diamond (C), substitutional lithium, charge 0, spin 3/2, about C3v symmetry, nucleus: C with 3 C at 1.49 Å and 1 Li at 1.78 Å, 2.93 Å from the atom with the most spin, mean of 3 alike by r2SCAN on HSE06 geometries (remark: in a test radical the isotropic part was over 25% off the all-electron value) -> isotropic HFCC for ¹³C 40.2 MHz, axial component b of the carbon-13 hyperfine tensor (A∥ = a + 2b) 18.1 MHz
4H-SiC, scandium–fluorine defect pair (Sc$_{Si}$–F$_{i}$), 4H polytype, charge +1, spin 1/2, on the quasi-cubic site of Si, about Cs symmetry, nucleus: C with 3 Si at 1.86 to 1.88 Å and 1 Sc at 2.17 Å, with the most spin by PBEsol on HSE06 geometries -> isotropic HFCC for ¹³C 41.6 MHz, axial component b of the carbon-13 hyperfine tensor (A∥ = a + 2b) 40.9 MHz, spin-up minus spin-down electron count in the atom's Voronoi cell 0.429 electrons